gas-phase ion-pair formation e⁻ + InMe(hfac) → In(hfac)⁻ + CH3⁺ + e⁻, hfac: hexafluoroacetylacetonato / r2SCAN-D4//ωB97X-D3(BJ) (remark: not checked against measurements) / 0 K thermochemical threshold energy 9.10 eV
gas-phase dissociative ionization e⁻ + Ru(acac)2 → Ru(acac)⁺ + acac + 2 e⁻, acac: acetylacetonato / B2GP-PLYP-D3(BJ)//ωB97X-D3(BJ) (remark: not checked against measurements) / 0 K thermochemical threshold energy 11.18 eV
gas-phase dissociative electron attachment e⁻ + Mo(tBu)Cl5 → Mo(tBu)Cl4 + Cl⁻ / B2GP-PLYP-D3(BJ)//ωB97X-D3(BJ) (remark: not checked against measurements; the neutral has a lower form) / 0 K thermochemical threshold energy -1.86 eV
gas-phase NH<sub>2</sub>⁺ formation via e⁻ + MoCl<sub>2</sub>(NH<sub>2</sub>) → MoCl<sub>2</sub> + NH<sub>2</sub>⁺ + 2e⁻ / PBE0-D3(BJ)//ωB97X-D3(BJ) (remark: not checked against measurements) / 0 K thermochemical threshold energy 14.70 eV
gas-phase dissociative ionization e⁻ + Mo(CO)5(CNMe) → Mo(CO)4(CNMe)⁺ + CO + 2 e⁻, CNMe: methyl isocyanide / ωB97M-V//ωB97X-D3(BJ) (remark: not checked against measurements; far from the other functionals) / 0 K thermochemical threshold energy 8.58 eV
SH⁻ + B(SH)<sub>2</sub> fragmentation channel in DEA to gaseous B(SH)<sub>3</sub> / ωB97M-V//ωB97X-D3(BJ) (remark: not checked against measurements) / 0 K thermochemical threshold energy 2.08 eV
gas-phase dissociative electron attachment e⁻ + W(vinyl)Cl5 → W(vinyl)Cl4 + Cl⁻ / B2GP-PLYP-D3(BJ)//ωB97X-D3(BJ) (remark: not checked against measurements) / 0 K thermochemical threshold energy -1.46 eV
gas-phase dissociative electron attachment e⁻ + InCl2(OEt) → InCl(OEt) + Cl⁻ / CCSD(T)//ωB97X-D3(BJ) (remark: not checked against measurements) / 0 K thermochemical threshold energy 0.22 eV
the gas-phase ion-pair formation e⁻ + GeCl(OH) → GeCl⁺ + OH⁻ + e⁻ / PBE0-D3(BJ)//ωB97X-D3(BJ) (remark: not checked against measurements) / 0 K thermochemical threshold energy 10.18 eV
gas-phase dissociative electron attachment e⁻ + HfCpH → HfH + Cp⁻ / CCSD(T)//ωB97X-D3(BJ) (remark: not checked against measurements; a ground state's spin is unsure; a structure keeps a stray imaginary mode) / 0 K thermochemical threshold energy 2.69 eV
gas-phase dissociative electron attachment e⁻ + YCl3(NHMe2) → YCl2(NHMe2)⁻ + Cl / ωB97M-V//ωB97X-D3(BJ) (remark: not checked against measurements) / 0 K thermochemical threshold energy 5.04 eV
the gas-phase dissociative ionization e⁻ + Ta(NtBu)(NEtMe)2 → Ta(NEtMe)2 + NtBu⁺ (rearranged) + 2 e⁻ / ωB97M-V//ωB97X-D3(BJ) (remark: not checked against measurements) / 0 K thermochemical threshold energy 11.82 eV